Calculated properties

| Compound | Symmetry | Case | Functional | Result | lab value |
|---|---|---|---|---|---|
| wurtzite GaN | - | (0001) plane strained biaxially by +0.75% | r2SCAN+D3(BJ)-ATM | lowest optical phonon at the zone centre (negative if imaginary) 143.2 cm⁻¹; mean electronic relative permittivity 5.441; long-wavelength refractive index (mean over directions) 2.333 | unstrained GaN (hexagonal, P63mc): electronic permittivity = 5.35 (298 K); unstrained GaN (wurtzite, P63mc): refractive index = 2.35 (at 1000 nm) |
| PbSe | Cmcm | +1.2% uniaxial strain along [100] | rev-vdW-DF2 | lowest optical phonon at the zone centre (negative if imaginary) 28.52 cm⁻¹ | - |
| LiLaO2 | No. 166 | - | SevenNet-0+D3(BJ) (machine-learned potential) | lowest optical phonon at the zone centre (negative if imaginary) -151.1 cm⁻¹ | - |
| In2PAs | P-4m2 | +2% biaxial strain in the (100) plane | PET-OMat-S (machine-learned potential) | lowest optical phonon at the zone centre (negative if imaginary) 60.52 cm⁻¹ | - |
| LiAgClBr | No. 123 | (100) plane strained biaxially by +2.4% | PBE+D3 | lowest optical phonon at the zone centre (negative if imaginary) -138.2 cm⁻¹ | - |
| ScBiGa2O6 | No. 146 | - | BLYP | lowest optical phonon at the zone centre (negative if imaginary) 114.9 cm⁻¹ | - |
| ReNiAs | No. 216 | lattice fixed to that of ReNiSb | MACE-MPA-0 (machine-learned potential) | lowest optical phonon at the zone centre (negative if imaginary) -83.81 cm⁻¹ | - |
| R8 Si | R-3 | - | SCC-DFTB (tight binding) | lowest optical phonon at the zone centre (negative if imaginary) 133.6 cm⁻¹ | - |
| K2LaScTe4 | No. 12 | - | PBE | lowest optical phonon at the zone centre (negative if imaginary) 58.36 cm⁻¹ | - |
| PtIn2 | No. 225 | (001) plane strained biaxially by +1% | PET-OMat-S (machine-learned potential) | lowest optical phonon at the zone centre (negative if imaginary) 120.6 cm⁻¹ | - |
| HgTe | P3221 | at 2 GPa | PBEsol | lowest optical phonon at the zone centre (negative if imaginary) 27.71 cm⁻¹ | - |
| Ca3Hf3Cd2C2 | No. 115 | - | PET-MAD-S 1.6 (machine-learned potential) | lowest optical phonon at the zone centre (negative if imaginary) -75.90 cm⁻¹ | - |
| BiSbSeTe2 | - | 2D sheet, biaxially strained in plane by +4% | LDA | lowest optical phonon at the zone centre (negative if imaginary) 43.25 cm⁻¹ | - |
| SnBrI | - | 2D sheet | MACE-MPA-0 (machine-learned potential) | lowest optical phonon at the zone centre (negative if imaginary) 36.51 cm⁻¹ | - |
| InBi | No. 129 | - | PET-OMat-S (machine-learned potential) | lowest optical phonon at the zone centre (negative if imaginary) 30.83 cm⁻¹ | - |
| Mg2SiO4 | No. 164 | (10-10) plane strained biaxially by +3% | PBEsol | lowest optical phonon at the zone centre (negative if imaginary) 135.8 cm⁻¹ | - |
| alpha-NiS | No. 194 | biaxially strained by +2.4% in the (0001) plane, cell otherwise fixed | LDA | lowest optical phonon at the zone centre (negative if imaginary) 65.30 cm⁻¹ | - |
| WNbSi2 | No. 26 | - | SevenNet-0 (machine-learned potential) | lowest optical phonon at the zone centre (negative if imaginary) 76.43 cm⁻¹ | - |
| MgZnSe2 | No. 156 | - | PBE | lowest optical phonon at the zone centre (negative if imaginary) 49.16 cm⁻¹ | - |
| CaAl2ZrO6 | No. 123 | - | PBEsol | lowest optical phonon at the zone centre (negative if imaginary) -239.3 cm⁻¹ | - |
| WTi2SiO8 | No. 6 | - | PET-OMat-S (machine-learned potential) | lowest optical phonon at the zone centre (negative if imaginary) 82.85 cm⁻¹ | - |
| InGa3Al3N7 | No. 8 | - | PET-OMAD-S (machine-learned potential) | lowest optical phonon at the zone centre (negative if imaginary) 97.68 cm⁻¹ | - |
| Na3As-type Na3Sb | - | lattice fixed to that of Na3Bi | PBEsol | lowest optical phonon at the zone centre (negative if imaginary) 43.82 cm⁻¹ | - |
| ZrNb2MoN4 | No. 10 | - | PET-OMat-S (machine-learned potential) | lowest optical phonon at the zone centre (negative if imaginary) -89.27 cm⁻¹ | - |